Calculated properties

| crystal | system | functional | remark | result |
|---|---|---|---|---|
| one Sn adatom at the A step of Os(0001), the step with a square microfacet | - | transition-state theory on RPBE with r2SCAN+rVV10's prefactor | the same calculation in r2SCAN+rVV10 missed its lab check on barriers | rate per path of hopping on the terrace (25 °C) 3.5e+10 s⁻¹ |
| CH3C(O)CHCCCH + O → CH2C(O)CHCCCH + OH reaction with all species adsorbed on Rh(100) | - | optB88-vdW//rev-vdW-DF2 | the same calculation in rev-vdW-DF2 missed its lab check | activation barrier from the separately adsorbed reactants 0.94 eV |
| gaseous Ni(EtCp) | name: (ethylcyclopentadienyl)nickel | binary-encounter-Bethe (BEB) theory on G0W0 levels//ωB97X-D3(BJ) | not checked against measurements | peak total electron-impact ionization cross section 22.7 Å²; electron energy at the peak of the ionization cross section 80 eV |
| reaction MoCl* → Mo* + Cl* on Si-terminated Mo3Si(110) precovered with 5.9 O per nm² | 1.35 nm² cell | harmonic transition-state theory on r2SCAN+rVV10//rev-vdW-DF2 | the same calculation in rev-vdW-DF2 missed its lab check on clean surfaces' barriers; the barrier may be too high, as the path starts above the reactants' lowest state; the layer rearranges into a higher form than its reference, and a lower one may exist | log10 of the forward rate constant in s⁻¹ (200 °C) -0.4; log10 of the forward rate constant in s⁻¹ (300 °C) 1.8; log10 of the forward rate constant in s⁻¹ (400 °C) 3.4 |